DFT results

Compound; System; Method; Remark; Result
AlN(0001) contacted by CoGa; -; r2SCAN with HSE06 band edges; this method failed its lab check; "electron barrier 2.59 eV; hole barrier 3.01 eV"
Tc₃Ni in contact with amorphous ZrO₂; -; r2SCAN meta-GGA; "a learned potential made the glass; this method failed a lab check: effective work function on HfO₂"; effective work function 4.263 eV
ZrRh₃(100) contact to AgInTe₂(001); -; r2SCAN+rVV10 with HSE06 band edges; this method failed a lab check: a barrier's change between two metals on one substrate; "electron barrier 0.46 eV; hole barrier 0.33 eV"
W5Si3 on Si(111), with segregated H; -; r2SCAN with HSE06 band edges; this method failed its lab check; "electron barrier 0.43 eV; hole barrier 0.69 eV"
film of LaB₆(111) on SnS₂(0001); -; r2SCAN+rVV10; this method failed a lab check: work of separation; work of separation 0.55 J/m²
Mo0.25W0.75Se2 on PtSeS; -; r2SCAN+rVV10; -; "binding energy 16.26 meV/Å²; spacing 3.41 Å; interface dipole -0.152 eV"
Ag₂ZnSnS₄(001) on a NaH(100) substrate; -; r2SCAN+rVV10 with HSE06 band edges; -; "valence offset (film less substrate) 0.99 eV; conduction offset (film less substrate) -2.58 eV"
Ge(100) contacted by VSi₂; -; r2SCAN with HSE06 band edges; -; "electron barrier 0.57 eV; hole barrier 0.09 eV"
film of Hf(0001) on Ba₂NF(101̄4); -; r2SCAN+rVV10; this method failed a lab check: work of separation; work of separation 1.87 J/m²
film of MgB₂(101̄1) on BaTiF₆(112̄0); -; r2SCAN+rVV10; this method failed a lab check: work of separation; work of separation 0.62 J/m²
film of ZrRu(110) on LiPd(101̄0); -; r2SCAN+rVV10; -; "work of separation 3.60 J/m²; shortest distance across 2.60 Å; contact potential -0.31 eV"
interface between Ag(001) and rock salt-type HfC(110); -; r2SCAN+rVV10; -; spacing 2.11 Å
film of Pb(110) on KLaS₂(101̄4); -; r2SCAN+rVV10; -; "shortest distance across 2.90 Å; interface dipole 0.85 eV"
F-43m InP(111)B on R3m Sb2TeSe2(0001); -; r2SCAN+rVV10; -; "work of separation 0.43 J/m²; shortest distance across 3.19 Å"
InAs₀.₁₈₇₅P₀.₈₁₂₅–InP heterointerface (substrate: InP(001)); -; HSE06 + SOC; -; "electron barrier from the first layer into the second 0.087 eV; hole barrier from the first layer into the second 0.131 eV; calculated first layer's gap 1.166 eV; calculated second layer's gap 1.384 eV"
boron replacing germanium at the interface between NiGe(010) and Ge(001); areal density 1.55 × 10¹⁴ cm⁻²; HSE06 hybrid DFT; "a coarse k-mesh; an idealized interface; the same calculation in r2SCAN failed its lab check"; shift of the electron barrier (doped less clean) 0.05 eV
Ge(100) contacted by VIr₃; -; r2SCAN with HSE06 band edges; this method failed its lab check; "electron barrier 0.62 eV; hole barrier 0.03 eV"
interface between Pt(001) and rutile-type OsO₂(110); -; r2SCAN+rVV10; -; "work of separation 2.18 J/m²; work of adhesion (at most twice the metal's surface energy) 2.18 J/m²; contact angle 97 degrees; spacing 1.58 Å"
film of TaNi₂(112) on BeO₂H₂(001); -; r2SCAN+rVV10; -; "shortest distance across 2.11 Å; interface dipole 0.35 eV"
interface between Sn(100) and olivine-type Mg₂SiO₄(100); -; r2SCAN+rVV10; -; spacing 2.58 Å
Si₀.₅Ge₀.₅/Ge(001) heterojunction with an interfacial Ge or Si atom replaced by Zn; areal density 1.55 × 10¹⁴ cm⁻²; r2SCAN meta-GGA; the alloy is an ordered stand-in; "energy relative to the main interface site (in place of Ge, in the interior of Ge) -0.05 eV; energy relative to the main interface site (in place of Ge, in the sixth atomic layer of Ge) -0.04 eV; energy relative to the main interface site (in place of Ge, in the third atomic layer of Ge) 0.00 eV; energy relative to the main interface site (in place of Ge, in the second atomic layer of Ge) 0.02 eV; energy relative to the main interface site (in place of Ge, in the first atomic layer of Ge) 0.13 eV; energy relative to the main interface site (in place of Si, in the first atomic layer of Si0.5Ge0.5) 0.15 eV"
film of PdCu₃(111) on CaCd₂Sb₂(0001); -; r2SCAN+rVV10; -; "shortest distance across 2.60 Å; interface dipole 0.96 eV"
P21212 Pd7Se4(100) on I4/mcm Ba3SiO5(001); -; r2SCAN+rVV10 with HSE06 band edges; this method failed a lab check: a barrier's change between two metals on one substrate; "electron barrier 3.88 eV; hole barrier 1.06 eV"
Tl₃Ti in contact with amorphous Al₂O₃; -; r2SCAN meta-GGA; "a learned potential made the glass; this method failed a lab check: effective work function on HfO₂"; effective work function 3.900 eV